trigonal RhNaRb2Br6 [P-3m1, #164] | DFT (r2SCAN) | mean electronic dielectric constant ε_∞ 3.147 | static refractive index n(0) averaged over directions 1.774
A-type La2O3 | DD-RSH-CAM | computed minimum direct band gap 6.633 eV [measured: La2O3 (C-form, Ia-3): optical gap 5.6 eV (film, onset of strong absorption, UV absorption edge)]
hexagonal SnZr4PN2 [P-6m2, #187] | MACE-MPA-0 (machine-learned potential) | formation energy from the elements -1.31 eV per atom
Al3PSb2 [Imm2], +1.5% biaxial strain in the (001) plane | DD-r²SCANH | computed minimum direct band gap 1.620 eV
Ba2ScAuO6 [Fm-3m] | DFT-LDA | computed VBM–CBM gap 1.30 eV
monoclinic Sc2GaBP4 [Pm, #6] | DFT (PBEsol) | incompressibility 85 GPa
Al2NiSi [P63/mmc] | DFT (PBEsol) | volume 13.9 Å^3/atom
YAuNiGe2 [I-4m2], on the lattice of YCuNiGe2 | hybrid DFT (HSE06) | electronic DOS in a window of about ±0.2 eV centered on the Fermi energy 0.279 states/eV per atom
rhombohedral CoSrF6 [R-3m, #166], uniaxial strain ε = +2.25% along [1-100] | MVS | largest local magnetic moment (spin contribution) 3.583 Bohr magnetons
YHBrI [P63mc] | r²SCAN+rVV10 | electron effective mass 0.89 m_0
orthorhombic Al4NiRhRu2 [Pmm2, #25], -3% uniaxial deformation along [100], cell otherwise fixed | HISS | computed VBM–CBM gap 0.00 eV
trigonal Nb2Li2Se3Te [P3m1, #156] | DFT-LDA | volume 18.2 Å^3/atom
monoclinic ZnCdMg4O6 [P2/m, #10] | DFT (PBEsol) | lattice parameter a 5.286 Å | length of lattice vector b 3.042 Å | unit-cell edge length c 7.500 Å | density ρ 5.108 g cm⁻³ | mean nearest-neighbor separation 2.117 Å | cell angle beta (conventional cell) 90.10 °
Ir5Pt [Cmmm] | PET-MAD-S 1.6 (machine-learned potential) | incompressibility 277 GPa
monoclinic HgCdBeS3 [Cm, #8] | LAK | computed VBM–CBM gap 1.58 eV
In2Ga2AlAs5 [R3m] | BEEF-vdW | volume 26.4 Å^3/atom
trigonal TaNbSi2C4 [P3m1, #156], uniaxial strain ε = -1.6% along [11-20] | optB88-vdW | electronic DOS in a window of about ±0.2 eV centered on the Fermi energy 0.405 states/eV per atom | strain energy per atom 3.366 meV per atom | uniaxial stress σ (positive in tension) -5.337 GPa
Cu | LAK | computed VBM–CBM gap 0.00 eV [measured: band gap 0 eV (a metal, no gap)]
orthorhombic BaTe3 [Cmcm, #63] | DFT (PBEsol) | formation energy from the elements -0.79 eV per atom
trigonal Nb2SrCa3O9 [P-3m1, #164] | DFT (r2SCAN) (remark: without LO-TO splitting) | highest Γ-point phonon frequency 886 1/cm
tetragonal BiLaO2Se [I4mm, #107] | DFT (r2SCAN) | static dielectric constant 41.6
rhombohedral SnB2TiO6 [R-3, #148], biaxial ε_∥ = +0.8%, (11-20) plane | r²SCAN+rVV10 | volume 11.1 Å^3/atom
trigonal WSi5C6 [P3m1, #156] | DFT (PBEsol) | formation energy from the elements -0.07 eV per atom
orthorhombic SnGaCu2Sr [Imm2, #44], in the SrAg2GaSn lattice | DFT (PBEsol) | electronic DOS in a window of about ±0.2 eV centered on the Fermi energy 0.536 states/eV per atom
orthorhombic Al2NiRu [Cmmm, #65] | DFT (r2SCAN) | volume 12.5 Å^3/atom
trigonal V2HfS2Se4 [P3m1, #156] | DFT-LDA (remark: doubtful: it includes the strain energy of another functional's geometry) | formation energy from the elements -1.02 eV per atom
GaAl3N2Sb2 [P3m1] | DFT (r2SCAN) | electronic DOS in a window of about ±0.2 eV centered on the Fermi energy 0.212 states/eV per atom
monoclinic AuRb3CsICl2 [Pm, #6] | DFT (PBEsol) (remark: doubtful) | electron effective mass 0.79 m_0
trigonal CrTaSiC3 [P3m1, #156] | SCAN+rVV10 | magnetic moment 0.41 μ_B/atom
ZnGa2SnN4 [Pmm2] | DFT (r2SCAN) | lowest q = 0 optical phonon frequency ν_opt (minus sign if imaginary) 116.5 1/cm | orientation-averaged phonon thermal conductivity at 300 K 54.87 W m-1 K-1 | average lattice thermal conductivity of the isotopically pure crystal at 300 K 61.14 W m-1 K-1
tetragonal Ga5In2N7 [I-4m2, #119] | PET-OMAD-S (machine-learned potential) | single-crystal elastic constant C44 104.9 GPa | Poisson's ratio (Voigt–Reuss–Hill average) 0.293 | theoretical Vickers hardness (H_v, empirical model) 11.85 GPa | polycrystalline longitudinal elastic wave velocity v_l 6.454 km s⁻¹ | transverse sound velocity v_t of the polycrystalline aggregate 3.493 km s⁻¹ | Debye characteristic temperature from elastic data 500.4 K
orthorhombic GaSc2P [Cmcm, #63], biaxial ε_∥ = +0.5%, (001) plane | DFT (r2SCAN) | longest Ga bond length in the first coordination shell 3.152 Å | (001) out-of-plane strain -0.420 %